Simulation summary

revPBE gives Nb2CAs MAX phase (P63/mmc) a ΔE_f of -0.6 eV per atom.

BEEF-vdW predicts that TlCl (Pm-3m, No. 221) has a ΔE_f of -1.1 eV per atom. In experiments on TlCl (Pm-3m), the formation enthalpy is -204.1 kJ/mol, or -1.058 eV/atom (298 K).

r2SCAN gives Mn2ZnAs2 (P-3m1, No. 164) a ΔE_f of -0.3 eV per atom.

optB86b-vdW predicts that olivine-type Mg2GeSe4 has a ΔE_f of -0.9 eV per atom.